First-principles data

compound, functional, remark, result
MgO(100)/Sb2Te3(0001) interface, r²SCAN+rVV10, -, work of separation per unit area 0.322 J/m²; shortest interatomic distance across the interface 3.38 Å; interfacial dipole energy -0.133 eV
PrH2(111)/PrSF(001) interface, r²SCAN+rVV10, -, shortest interatomic distance across the interface 2.27 Å; interfacial dipole energy -1.56 eV
C2/m TaSb2(001) on Pm-3m HfRu(110), r²SCAN+rVV10, -, work of separation per unit area 3.57 J/m²; shortest interatomic distance across the interface 2.53 Å; contact potential difference Φ(film) − Φ(substrate) -0.684 eV
P-6m2 MoC(11-20) on R-3m B(10-11), r²SCAN+rVV10, -, shortest interatomic distance across the interface 1.56 Å; interfacial dipole energy -0.229 eV
SrCN2(01-12)/hexagonal GaN(11-20) interface, r²SCAN+rVV10, -, work of separation per unit area 0.911 J/m²; shortest interatomic distance across the interface 2.07 Å; interfacial dipole energy -1.80 eV
NiSb(10-11)/InN(11-20) interface, r²SCAN+rVV10, this method failed a lab check: work of separation, work of separation per unit area 2.04 J/m²
Pm-3m PrHg(110) on Pm-3m SrTiO3(110), r²SCAN+rVV10, this method failed a lab check: work of separation, work of separation per unit area 2.15 J/m²
NbSe2(0001)/Cu2MgSiSe4(110) interface, r²SCAN+rVV10, -, shortest interatomic distance across the interface 2.70 Å; interfacial dipole energy 0.608 eV
Fd-3m ScNi2(100) on Pm-3m HfRu(100), r²SCAN+rVV10, -, work of separation per unit area 3.95 J/m²; shortest interatomic distance across the interface 2.38 Å; contact potential difference Φ(film) − Φ(substrate) -0.667 eV
film of Sn(100) on corundum-structured In2O3(0001), r²SCAN+rVV10 with HSE06 band edges, -, n-SBH -1.01 eV
Ti4O5(100)/tetragonal PbTiO3(100) interface, r²SCAN+rVV10, -, shortest interatomic distance across the interface 1.88 Å; interfacial dipole energy -0.612 eV
Gd on InAs(001), DFT-r2SCAN, -, interfacial energy -3.75 J/m²